Calculated properties

| Formula | Symmetry | Method | max. long-lived d moment (PM state) [Bohr magnetons] | Maximum instantaneous local moment of a d shell [Bohr magnetons] | Quasiparticle mass renormalization |
|---|---|---|---|---|---|
| ErV2Ga4 | I4/mmm | PBEsol+DMFT | 0.364 | 1.929 | 1.333 |